When CH₃CHCH₂N(CH₃)CH₃* → CH₃CHCHN(CH₃)CH₃* + H* on the Ni/Si-terminated NiSi(010) surface (lattice parameters b < a < c) is calculated with harmonic transition-state theory on optB88-vdW//rev-vdW-DF2 (remark: the same calculation in rev-vdW-DF2 missed its lab check on barriers; a much lower path may exist), the log10 of the forward rate constant in s⁻¹ (200 °C) is 2.8, the log10 of the forward rate constant in s⁻¹ (300 °C) is 4.9, the log10 of the forward rate constant in s⁻¹ (400 °C) is 6.4 and the log10 of the backward rate constant in s⁻¹ (300 °C, per site at unit coverages) is 5.9. We ran r2SCAN+rVV10 on Si0.5Ge0.5(100)-(2×1), with one Cl on each dimer atom, after adsorbing 6.5 O per nm² (1.23 nm² cell) (remark: a rebuilt layer, which a real surface needn't reach; one random arrangement of the alloy; this method missed its lab check on level shifts) and found that its shift of the vacuum level from the unmodified surface (against the potential deep in the slab) is -0.60 eV. We ran harmonic transition-state theory on r2SCAN+rVV10//rev-vdW-DF2 on CH₃NC(CH₃)NCH₂* → CH₃NC(CH₃)N* + CH₂* on the Sc/Si-terminated ScSi(010) surface (lattice parameters c < a < b) (remark: the same calculation in rev-vdW-DF2 missed its lab check on barriers) and found that its log10 of the forward rate constant in s⁻¹ (200 °C) is -0.6, its log10 of the forward rate constant in s⁻¹ (300 °C) is 1.9, its log10 of the forward rate constant in s⁻¹ (400 °C) is 3.7, its log10 of the backward rate constant in s⁻¹ (300 °C, per site at unit coverages) is -1.1 and its log10 of the reaction probability per collision from the gas (300 °C) is 0.0. We ran binary-encounter-Bethe (BEB) theory on G0W0 levels//ωB97X-D3(BJ) on gaseous Hf(EtCp)(NMe2) (name: (dimethylamido)(ethylcyclopentadienyl)hafnium) (remark: not checked against measurements; spin-contaminated) and found that its total electron-impact ionization cross section at 8 eV is 1.39 Å², its total electron-impact ionization cross section at 10 eV is 3.22 Å², its total electron-impact ionization cross section at 12 eV is 5.21 Å², its total electron-impact ionization cross section at 15 eV is 8.94 Å², its total electron-impact ionization cross section at 20 eV is 16.0 Å² and its total electron-impact ionization cross section at 30 eV is 25.6 Å².